DFT results

When neutral Te on the Se site (Te_Se) (site 3 of 3) in ordered Mg0.4Cd0.6Se0.6Te0.4 in Cm (30-atom cell, μi = μi(pure element)) is calculated with DFT-r2SCAN, the formation energy is 0.5 eV.
We ran DFT-PBEsol on a neutral B interstitial in Ta2CN in P-6m2 (32-atom cell, from the pure elements) and found that its formation energy is -1.8 eV.
When a neutral Sb vacancy (V_Sb) (site 1 of 2) in Al6PAs3Sb2 in P3m1 (48-atom cell, μi = μi(pure element)) is calculated with r2SCAN+D4 (remark: doubtful), the formation energy is 3.3 eV.
We ran PET-OMAD-S (machine-learned potential) on a neutral Ta-on-Hf antisite (site 3 of 4) in Hf4TaSSe9 in P1 (30-atom cell, from the pure elements) (remark: doubtful: it includes the strain energy of another functional's geometry) and found that its formation energy is 1.8 eV.
We ran MS0 on a neutral Ti vacancy (Vac_Ti) in V2TiTa3C6 in P3m1 (48-atom cell, μi = μi(pure element)) (remark: doubtful: it includes the strain energy of another functional's geometry) and found that its formation energy is 6.4 eV.
When neutral Hf on the Te site (Hf_Te) (site 2 of 3) in ordered HfS0.5Te1.5 in C2/m (36-atom cell, μi = μi(pure element)) is calculated with r2SCAN+D3(BJ), the formation energy is 4.3 eV.
We ran DFT-HSE06 on neutral Ga on the Sb site (Ga_Sb) (site 1 of 7) in Al2Ga5Sb7 in R3m (42-atom cell, μi = μi(pure element)) (remark: doubtful: it includes the strain energy of another functional's geometry) and found that its formation energy is 1.9 eV.
We ran optPBE-vdW on a neutral N interstitial in Cr3NbTi2N6 in P3m1 (48-atom cell, from the pure elements) (remark: doubtful: it includes the strain energy of another functional's geometry) and found that its formation energy is 4.6 eV.
We ran PET-OMAD-S (machine-learned potential) on a neutral Ga vacancy (Vac_Ga) in GaV3N in Cmcm (30-atom cell, μi = μi(pure element)) and found that its formation energy is 2.6 eV.
When neutral Te on the S site (Te_S) (next to 3 Hf) in ZrHf2S4Te2 in P-3m1 (36-atom cell, μi = μi(pure element)) is calculated with vdW-DF (remark: doubtful: it includes the strain energy of another functional's geometry), the formation energy is 1.9 eV.
When a neutral La vacancy (V_La) (next to 1 P and 5 Se) in La5PSe4 in I4/mmm (30-atom cell, μi = μi(pure element)) is calculated with DFT (LDA) (remark: doubtful: it includes the strain energy of another functional's geometry), the formation energy is 3.2 eV.
When a neutral W-on-Mo antisite in Nb2WMo in P4/mmm (32-atom cell, from the pure elements) is calculated with DFT-HSE06 (remark: doubtful: it includes the strain energy of another functional's geometry), the formation energy is 0.2 eV.
When neutral Mg on the Si site (Mg_Si) (3-fold site) in LaMgSi2 in I41/amd (32-atom cell, μi = μi(pure element)) is calculated with DFT-HSE06 (remark: doubtful: it includes the strain energy of another functional's geometry), the formation energy is 0.8 eV.
When a neutral Se vacancy (site 1 of 6) in In7GaTe2Se6 in Pm (32-atom cell, from the pure elements) is calculated with BEEF-vdW (remark: doubtful: it includes the strain energy of another functional's geometry), the formation energy is 2.1 eV.
We ran DFT-HSE06 on a neutral Mg-on-Rh antisite in Mg6RhPt in C2/m (32-atom cell, from the pure elements) (remark: doubtful: it includes the strain energy of another functional's geometry) and found that its formation energy is 1.7 eV.
When a neutral Cu vacancy (V_Cu) in CuSrGe in P-6m2 (24-atom cell, μi = μi(pure element)) is calculated with r2SCAN+D3(BJ)-ATM+SOC (remark: doubtful), the formation energy is 1.0 eV.